I4/mcm Co2B(101) on P-4m2 AlInAs2(100) [zincblende (110)]
functional: r2SCAN+rVV10
smallest cross-interface atomic separation: 2.05 Å
interfacial dipole energy: 0.151 eV